Calculated properties

Crystal, Space group, Method, Remark, Lowest zone-center optical phonon frequency (negative if imaginary) [cm-1]
ZrTiSi2, "Pmc21, no. 26", PET-OMat-S (machine-learned potential), -, 144.6
Cr2CO, "P-6m2, no. 187", DFT-PBE, doubtful, 209.0
Pd2GeSi, "Pmc21, no. 26", DFT-PBE, -, 84.51
CoAl7, P2/m, PET-OMat-S (machine-learned potential), -, -46.20